- CuTcO₄(111) slab (space group Pna2₁, No. 33): r²SCAN+U+rVV10 specific surface energy 0.35 J/m^2
- YHfAu₆(001) slab (space group P2₁/m, No. 11): r²SCAN specific surface energy 1.13 J/m^2
- Sr₁₁P₆O₂(111̄) slab (space group C2, No. 5): r²SCAN (remark: may be polar) specific surface energy 0.64 J/m^2
- V3O (space group P42/mnm), (113) surface: r²SCAN specific surface energy 2.11 J/m^2
- Cu₂BeSiTe₄(110) slab (space group I4̄, No. 82): r²SCAN+rVV10 (remark: may be polar) specific surface energy 0.59 J/m^2
- anatase-type SnO₂(100) slab: r²SCAN specific surface energy 1.20 J/m^2
- Be2GeSiN4 (space group Pmc21), (110) surface: r²SCAN specific surface energy 2.53 J/m^2
- Ca3SiO (space group Pm-3m), (110) surface: r²SCAN+rVV10 specific surface energy 0.99 J/m^2
- LaYSe₃(001) slab (space group Cmcm, No. 63): r²SCAN+rVV10 specific surface energy 0.79 J/m^2
- Ta₃₆InSi₁₇C₁₈(101̄1) slab (space group P6̄m2, No. 187): r²SCAN specific surface energy 2.35 J/m^2
- Ga₂Al₂C(011̄5) slab (space group R3̄m, No. 166): r²SCAN specific surface energy 0.91 J/m^2
- ZrSn₃O₈(110) slab (space group Cmmm, No. 65): r²SCAN specific surface energy 1.42 J/m^2
- Li₄BaCa₂Si₂N₆(001) slab (space group C2/m, No. 12): r²SCAN (remark: perhaps lowered by a distortion) specific surface energy 0.85 J/m^2
- α-ZrSi (space group Pnma), (110) surface: r²SCAN specific surface energy 1.84 J/m^2
- OsPd₁₁Au₄Sn₁₆(202̄1) slab (space group P3̄m1, No. 164): r²SCAN specific surface energy 1.00 J/m^2
- As₄S₅(012) slab (space group P2₁/m, No. 11): r²SCAN+rVV10 specific surface energy 0.19 J/m^2